First-principles data

crystal  case  method  remark  result
clean (0001) surface of ruthenium  HfI4 adsorbed on a full inhibitor layer of butanethiol (bound by BuSH → C4H9S* + ½ H2; 5.7 per nm²), less one molecule per cell,, 1.57 nm² cell  r2SCAN+rVV10  it binds more strongly between the inhibitors  shortest distance from the molecule's I to an inhibitor's H 2.98 Å; height of the precursor's Hf above the undisturbed layer's top heavy atom 1.0 Å; net Bader charge of the adsorbed molecule -0.03 e
HfO$_{2}$/SiO$_{2}$/Si$_{0.75}$Ge$_{0.25}$(001) (channel strained to Si)  Si dangling bond (backed by two Ge and one O) with P in place of the Si (charge 0; 0.3 Å into the Si0.75Ge0.25 from the Si0.75Ge0.25/SiO2 interface at the channel's lower face; nearest its centre are P at 0.0 Å, O at 1.6 Å and Ge at 2.4 Å) in a stack  PBEsol on HSE06 geometries  atoms' shifts narrowly missed their lab check; one small model of the interface; the alloy is an ordered stand-in  initial-state O 1s binding-energy shift caused by the defect (one atom 1.6 Å from the defect's centre) 0.41 eV; initial-state Ge 2p binding-energy shift caused by the defect (mean over 2 atoms 2.4 Å from the defect's centre) 0.12 eV; initial-state Si 2p binding-energy shift caused by the defect (one atom 3.2 Å from the defect's centre) 0.10 eV; initial-state Si 2p binding-energy shift caused by the defect (mean over 2 atoms 3.9 Å from the defect's centre, the lower in value of 2 sorts there) -0.01 eV; initial-state Si 2p binding-energy shift caused by the defect (one atom 3.9 Å from the defect's centre, the higher in value of 2 sorts there) 0.04 eV; initial-state Si 2p binding-energy shift caused by the defect (mean over 2 atoms 4.0 Å from the defect's centre) 0.01 eV
β-Si$_{3}$N$_{4}$(0001) substrate with reactive-site densities of 6.0 NH$_{2}$/nm² and 6.0 NH/nm²  reaction N-H* + AlMe2Cl → N-AlMeCl* + CH4 (first ligand exchange), 1.50 nm² cell  r2SCAN+rVV10  -  zero-point correction to the activation barrier (from the adsorbed state) -0.13 eV; zero-point correction to the transition-state energy (relative to the separated reactants) -0.05 eV; zero-point correction to the adsorption energy before reaction 0.08 eV; zero-point correction to the reaction energy (from the separated reactants to the separated products) 0.00 eV
H/Si(100)-(2×1) at 1 ML coverage (one H on each dimerized Si)  band of the C-H stretch of CH2 bonded to C and N (the higher in wavenumber of 2 such; 2 modes per cell) at the reacting site after the step Si-H* + Hf(NEtMe)4 → Si-Hf(NEtMe)3* + HNEtMe, 1.2 nm² cell  r2SCAN+rVV10  not checked against measurements; this method's intensities are noisy on Si and Ge, and weak ones by twofold or more; the product may have lower forms  infrared intensity (per cell, field normal to the surface) 2.2 km/mol
Cl on O's site in amorphous In-Zn oxide (In:Zn = 1:5)  at an O site originally bonded to Zn at 1.96 Å, Zn at 1.98 Å, Zn at 2.00 Å, In at 2.23 Å  HSE06 (relaxed in HSE06)  a learned potential made the glass; not checked against measurements; one site in one model; includes a lasting rearrangement of the glass  transition level below conduction band (+1/-1) -1.57 eV
GaAs  $\mathrm{O_{As}}$, charge 0, spin 1/2, about C3v symmetry, nucleus: As with 4 Ga at 2.45 to 2.46 Å, 6.21 Å from the atom with the most spin, mean of 3 alike  hybrid DFT (HSE06)  this charge is never the stable one; the isotropic part lacks core polarization; in a test radical the isotropic part was over 25% off the all-electron value  isotropic ⁷⁵As hyperfine coupling a 52.7 MHz; axial ⁷⁵As hyperfine coupling b (A∥ = a + 2b) 5.44 MHz
NH adlayer on Si-terminated TaSi$_{2}$(10$\bar{1}$2)  1.53 nm² cell  RPBE//rev-vdW-DF2  not checked against measurements; the surface itself rearranges; lies above a mixture of thinner and denser layers in rev-vdW-DF2  mean formation energy per adsorbate (7.9 per nm², against NH3(g) and H2(g)) -0.15 eV
GaN  $\mathrm{B_{i}}$, in the growth that favours it most, with chemical potentials relative to the elements of -1.45 eV for B  r2SCAN with HSE06 band edges  a lower state may be missing; an unsure finite-size correction; not checked against measurements  formation energy with Fermi level at valence band top (charge +3) -0.10 eV; formation energy with Fermi level in mid gap 4.72 eV
gas-phase dissociative ionization e⁻ + GeCl2(NCMe) → GeCl(NCMe)⁺ + Cl + 2 e⁻  NCMe: acetonitrile  PBE0-D3(BJ)//ωB97X-D3(BJ)  not checked against measurements  thermochemical threshold energy at 0 K 10.04 eV
loss of one H atom from adsorbed CH$_{2}$C(CH$_{2}$)OH to the Ni(111) surface, leaving CH$_{2}$C(CH)OH* and H*  -  rev-vdW-DF2  not checked against measurements  reaction energy (each species adsorbed separately) -0.10 eV
the gas-phase ion-pair formation e⁻ + Ru(CO)4(NMe3) → Ru(CO)3(NMe3)⁻ + CO⁺ + e⁻  -  ωB97M-V//ωB97X-D3(BJ)  not checked against measurements  thermochemical threshold energy at 0 K 14.77 eV
a-InGaZnO (In:Ga:Zn = 1:1:2) with one O atom replaced by Cl  at an O site originally bonded to Zn at 1.93 Å, Zn at 2.01 Å, In at 2.08 Å, Zn at 2.11 Å, Fermi level at the conduction band minimum, against ½Cl2 and ½O2  hybrid DFT (HSE06)  a learned potential made the glass; not checked against measurements; one site in one model; the ion has left its site, so it's more like an interstitial near a neutral vacancy  formation energy (charge -1) 1.92 eV
wurtzite Al0.83Sc0.17N with Y on 8.33% of the cation sites  stress-free, one quasi-random Al36Sc8Y4N48 cell, uniform polarization reversal through the layered hexagonal structure  DFT-LDA  the same calculation in r2SCAN+rVV10 missed its lab check; real films switch at far lower fields  intrinsic coercive field from the path's steepest slope (forward) 15.8 MV/cm; intrinsic coercive field from the path's steepest slope (backward) 15.7 MV/cm
α-cristobalite SiO$_{2}$(101) surface with 4.9 single silanol groups per nm²  band of the wag of SiH2 bonded to I and O (mixed with the bend of OH bonded to Si; one mode per cell) at the reacting site after the step O-H* + SiH2I2 → O-SiH2I* + HI, 1.6 nm² cell  DFT (PBEsol)  such values missed their lab check in r2SCAN+rVV10; the product may have lower forms  harmonic wavenumber 826 cm-1
an adlayer of OH on Al-terminated RuAl(100)  1.07 nm² cell  RPBE//rev-vdW-DF2  not checked against measurements; the surface itself rearranges  mean formation energy per adsorbate (9.3 per nm², against H2O(g) and H2(g)) -1.04 eV; mean formation energy per adsorbate (11.2 per nm², against H2O(g) and H2(g)) -0.99 eV; mean formation energy per adsorbate (13.0 per nm², against H2O(g) and H2(g)) -0.82 eV; mean formation energy per adsorbate (19.5 per nm², against H2O(g) and H2(g)) -0.31 eV
V_O in a-In-Ga-Zn-O (In:Ga:Zn = 2:3:1)  174-atom sample no. 2  DD-PBE0 + transition-state theory with r2SCAN prefactors  a learned potential made the glass; not checked against measurements; the highest saddle's energy is only estimated; corrected for the glass's own relaxation  log10 of the defect's diffusivity in cm²/s (charge +2, at 100 °C) -27.3; log10 of the defect's diffusivity in cm²/s (charge +2, at 200 °C) -21.9; log10 of the defect's diffusivity in cm²/s (charge +2, at 300 °C) -18.3; log10 of the defect's diffusivity in cm²/s (charge +2, at 400 °C) -15.9